Computed values

At the RPBE//r2SCAN+rVV10 level, the reaction O-H* + Sn(iPr)(NMe2)3 → O-Sn(iPr)(NMe2)2* + HNMe2 (first ligand exchange) on (101)-oriented alpha-cristobalite SiO2 with a silanol number of 4.9 OH/nm2 (all single silanols) (1.63 nm² cell) (remark: not checked against measurements; other bonds change too) shows an energy of reaction ΔE_r (reactants and products both separated) of -0.65 eV, a reaction energy ΔE_r before product desorption, referenced to the separated reactants of -0.21 eV and a desorption energy of the gaseous byproduct of -0.43 eV.

According to r2SCAN+rVV10, the reaction O-H* + ZrCl4 → O-ZrCl3* + HCl (first ligand exchange) on monoclinic HfO2(-111) ALD starting surface with 2.3 terminal hydroxyls and 2.3 bridging hydroxyls (OH) per nm² (1.31 nm² cell) has a length of the newly formed Zr-O bond in the product of 2.00 Å.